DFT results

According to HSE06, an O vacancy near the interface between monoclinic HfO2(001) and amorphous SiO2, HfO2 on top (z = 0.6 Å into a-SiO2 (z = 0 at interface 2), bonding neighbors: 1 Hf, 1 Si) (remark: one site in one model; this method missed its lab check) has an isotropic Hf-177 hyperfine coupling of the atom with the most spin (charge state -1) of -31.4 MHz.